Compound, Case, Method, Remark, Thermochemical reaction threshold ΔE(0 K) [eV]
the gas-phase dissociative electron attachment e⁻ + GeHF2Cl → GeHF2⁻ + Cl, -, ωB97M-V//ωB97X-D3(BJ), not checked against measurements, 1.43
gas-phase dissociative electron attachment e⁻ + InMe2(OiPr) → InMe(OiPr)⁻ + CH3, -, CCSD(T)//ωB97X-D3(BJ), not checked against measurements, 0.81
gas-phase ion-pair formation e⁻ + AlMe(vinyl) → AlMe⁺ + C2H3⁻ + e⁻, -, B2GP-PLYP-D3(BJ)//ωB97X-D3(BJ), not checked against measurements, 9.35
the gas-phase dissociative electron attachment e⁻ + OsO2Cl2 → OsO2Cl + Cl⁻, -, r2SCAN-D4//ωB97X-D3(BJ), not checked against measurements, -0.96
gas-phase dissociative ionization e⁻ + InMe(NiPr2) → InMe + NiPr2⁺ (rearranged) + 2 e⁻, -, ωB97M-V//ωB97X-D3(BJ), not checked against measurements, 6.13
electron-impact cracking of LaBr₂ gas to LaBr⁺ + Br + 2e⁻, -, ωB97M-V//ωB97X-D3(BJ), not checked against measurements, 10.08
dissociation of an isolated Si(O)H₂ molecule into Si(O)H and H⁻ upon capture of a free electron, -, r2SCAN-D4//ωB97X-D3(BJ), not checked against measurements, 2.64
gas-phase dissociative ionization e⁻ + TaMe3 → TaMe2 + CH3⁺ + 2 e⁻, -, ωB97M-V//ωB97X-D3(BJ), not checked against measurements; a ground state's spin is unsure; spin-contaminated, 12.85
MoF₂Cl⁻ + Cl dissociation channel of electron attachment to an isolated MoF₂Cl₂ molecule, -, ωB97M-V//ωB97X-D3(BJ), not checked against measurements, 1.58
PCl₂⁻ + F dissociation channel of electron attachment to an isolated PFCl₂ molecule, -, CCSD(T)//ωB97X-D3(BJ), not checked against measurements, 3.36
the gas-phase dissociative electron attachment e⁻ + c-C4F6 → C4F5⁻ (SMILES F[C]1C(F)=C(F)C1(F)F) + F, parent molecule: hexafluorocyclobutene, B2GP-PLYP-D3(BJ)//ωB97X-D3(BJ), not checked against measurements, 2.72
gas-phase dissociative ionization e⁻ + GaMe3(AsH3) → GaMe3⁺ + AsH3 + 2 e⁻, -, r2SCAN-D4//ωB97X-D3(BJ), not checked against measurements, 8.60
gas-phase dissociative ionization e⁻ + InH(OtBu) → In(OtBu) + H⁺ + 2 e⁻, -, ωB97M-V//ωB97X-D3(BJ), not checked against measurements, 14.37
electron-impact cracking of AlClBr₂ gas to AlClBr⁺ + Br + 2e⁻, -, r2SCAN-D4//ωB97X-D3(BJ), not checked against measurements, 11.97
gas-phase dissociative electron attachment e⁻ + WO(OMe) → WO⁻ + OCH3, -, ωB97M-V//ωB97X-D3(BJ), not checked against measurements, 3.29
the gas-phase ion-pair formation e⁻ + SiHFCl → SiHCl⁺ + F⁻ + e⁻, -, B2GP-PLYP-D3(BJ)//ωB97X-D3(BJ), not checked against measurements, 10.81
the gas-phase dissociative ionization e⁻ + CoF(NH2) → CoF + NH2⁺ + 2 e⁻, -, ωB97M-V//ωB97X-D3(BJ), not checked against measurements; a ground state's spin is unsure; spin-contaminated, 14.55
Al(OH)₂ + H⁺ + 2e⁻ channel in the electron ionization of gas-phase AlH(OH)₂, -, PBE0-D3(BJ)//ωB97X-D3(BJ), not checked against measurements, 17.08
dissociation of an isolated MoO₂FCl molecule into MoO₂Cl and F⁻ upon capture of a free electron, -, r2SCAN-D4//ωB97X-D3(BJ), not checked against measurements, 2.45
dissociation of an isolated CF₂I₂ molecule into CFI₂ and F⁻ upon capture of a free electron, -, B2GP-PLYP-D3(BJ)//ωB97X-D3(BJ), not checked against measurements, 1.26
gas-phase ion-pair formation e⁻ + TaMeCl → TaMe⁺ + Cl⁻ + e⁻, -, B2GP-PLYP-D3(BJ)//ωB97X-D3(BJ), not checked against measurements; a ground state's spin is unsure, 8.16
electron-induced heterolytic cleavage SiHCl₂Br → SiHClBr⁺ + Cl⁻ in the gas phase, -, ωB97M-V//ωB97X-D3(BJ), not checked against measurements, 8.76
electron-induced heterolytic cleavage SiHFClBr → SiHFBr⁺ + Cl⁻ in the gas phase, -, CCSD(T)//ωB97X-D3(BJ), not checked against measurements, 9.19
dissociation of an isolated TiHF molecule into TiF and H⁻ upon capture of a free electron, -, r2SCAN-D4//ωB97X-D3(BJ), not checked against measurements, 2.06